According to r2SCAN+rVV10, the (11-20) surface of hexagonal (P-3m1) La2O3 (with H2O at Δμ = -1.0 eV (relative to the free molecule, 0 K), most stable termination located) (remark: this method missed its lab check) has a specific surface energy of 0.75 J/m2. According to r2SCAN+rVV10, the (110) surface of α-PbO2-type (Pbcn) TiO2 (with H2O at Δμ = -1.0 eV (relative to the free molecule, 0 K), most stable termination located) (remark: this method missed its lab check) has a specific surface energy of 0.86 J/m2.